DFT results

formula, case, theory, remark, minimum H-Mo distance between adsorbate H and surface Mo [Å]
"SiH4 adsorbed on Mo(110), with half a layer of O in threefold hollows (2×1)", "coverage 0.89 per nm², intact", rev-vdW-DF2, "at best metastable, as a reacted form is lower in r2SCAN+rVV10", 2.01